Simulation summary

β′-CdAg, Li-on-Ag substitution, 12.5% Li by DFT-r2SCAN -> mean density of states in a window of roughly ±0.4 eV centred on EF 0.242 states/eV per atom